{"formula": "ScGaIn2O6", "sg": "R3", "xc": "DFT-PBE", "remark": "doubtful: it includes the strain energy of another functional's geometry", "formation energy [eV per atom]": -2.1}
{"formula": "TaAsBr", "sg": "R3m, No. 160", "xc": "PBE+D3(BJ)", "density of states within about 0.2 eV of the Fermi level [states/eV per atom]": 0.963, "mean Fermi velocity [10⁵ m/s]": 2.088}